monoclinic O3Y2, (001) face, 14.0-Å-thick slab / r2SCAN+rVV10 / E_vac − E_VBM: 2.6 eV
tetragonal La2MgN2 (I4/mmm, No. 139) / MS0 (remark: doubtful: it includes the strain energy of another functional's geometry) / enthalpy of formation: -1.1 eV/atom
tetragonal ordered Mg0.25Zn0.625Cd0.125Se (P-42m, No. 111), middle dopant–dopant configuration / r2SCAN / pair interaction energy E_int (negative values indicate attraction): -0.045 eV
hexagonal FeMn (P-6m2, No. 187), Cr(Fe) defect, 1-in-18 replacement / PBEsol / DOS within ~0.4 eV of E_F: 1.180 states/eV per atom
cubic FeRuScZr (F-43m, No. 216) / MACE-MPA-0 (machine-learned potential) / polycrystalline longitudinal sound velocity: 5.726 km/s / speed of sound (shear waves, polycrystal): 3.002 km/s / Debye temperature from elastic constants: 392.6 K
MgRu2Ge2 (P4/mbm), Au substituting for Ru, 1 in 12 / BEEF-vdW / DOS within ~0.4 eV of E_F: 0.386 states/eV per atom
ordered InSe0.75S0.25, As(Se) defect (site 3 of 3) in a sheet, 1-in-12 replacement / LDA / calculated max. energy gap near E_F: 0.783 eV / calculated HOMO-LUMO gap: 0.155 eV
1T-VS2 (P-3m1), In substituting for V, 1 in 9 / rVV10 / DOS within ~0.4 eV of E_F: 0.649 states/eV per atom / total magnetization of the cell: 0.000 μ_B / maximum local spin moment: 0.000 μ_B
monoclinic Cu3Ga3Se2Te4 (C2, No. 5) / PBEsol / calculated max. energy gap near E_F: 0.208 eV / calculated HOMO-LUMO gap: 0.208 eV
orthorhombic Ca3GaMg2 (Cmmm, No. 65) / r2SCAN+SOC (remark: doubtful: it includes the strain energy of another functional's geometry) / enthalpy of formation: -0.2 eV/atom
Al2Te2ClBr (Cm) / r2SCAN+D3(BJ) / length of lattice vector a: 15.09 Å / lattice constant b: 4.057 Å / length of lattice vector c: 6.306 Å
Pd2Pt2Sn, (100)-cut slab, ~9 Å slab cut parallel to {100} of the tetragonal parent structure, with Co occupying the outermost Pd sites / HSE06 / calculated band gap: 0.0 eV
hexagonal CTi (P6_3/mmc, No. 194) / MS-PBEl / DOS within ~0.4 eV of E_F: 0.229 states/eV per atom
tetragonal Al2CrMn (P4mm, No. 99), (110) face, 10.2-Å-thick slab / optB86b-vdW / work function Φ: 4.7 eV
trigonal Hf6In2N (P-3m1, No. 164), (0001) face, 15.3-Å-thick slab / HSE06 (remark: doubtful: it includes the strain energy of another functional's geometry) / surface energy σ: 1.8 J m⁻²
In4Bi3Sb (P-43m) / LAK (remark: doubtful: it includes the strain energy of another functional's geometry) / energy relative to the composition-weighted average of InSb and InBi in their F-43m forms: 4.175 meV per atom
tetragonal BaCr2O8Pb (I-4, No. 82) / DD-RSH-CAM / calculated band gap: 4.8 eV
Sr5Ca2 (C2/m), Hf substituting for Ca, 1 in 8 / HSE06 / DOS within ~0.4 eV of E_F: 1.082 states/eV per atom
monoclinic CuO8P2Sr2 (C2/m, No. 12), V(P)^× defect, 26-atom supercell, referenced to the pure elements / SevenNet-0+D3(BJ) (machine-learned potential) (remark: not the ground state) / energy of formation: 11.9 eV
monoclinic ordered Sr1.25Ca0.75Si (Pm, No. 6), V(Sr)^× defect (site 1 of 5), periodic cell with 24 atoms / r2SCAN+D3(BJ)-ATM / total magnetization of the cell: 1.991 μ_B
orthorhombic ordered Cd0.5Zn0.5O (Cmc2_1, No. 36), (010) face, 12.6-Å-thick slab / BEEF-vdW (remark: doubtful: it includes the strain energy of another functional's geometry) / surface energy σ: 1.1 J m⁻²
tetragonal Ni12Re2W (I4/m, No. 87) / HSE06 / calculated band gap: 0.0 eV
Ru5Rh2Al7 (P2/m), Cu substituting for Rh, 1 in 4 / r2SCAN+rVV10 / DOS within ~0.4 eV of E_F: 0.521 states/eV per atom
monoclinic ClF2GeRb (P2_1/m, No. 11) / PET-MAD-S 1.6 (machine-learned potential) / G_H: 5.99 GPa / Young's modulus E in the Hill approximation: 15.35 GPa / Poisson's ratio (Voigt–Reuss–Hill average): 0.281 / polycrystalline longitudinal sound velocity: 2.485 km/s / speed of sound (shear waves, polycrystal): 1.372 km/s / Debye temperature from elastic constants: 157.4 K